1. tetragonal aluminum orthotantalate (I4₁md), (100) surface plane: DFT-r2SCAN specific surface energy 1.06 J/m^2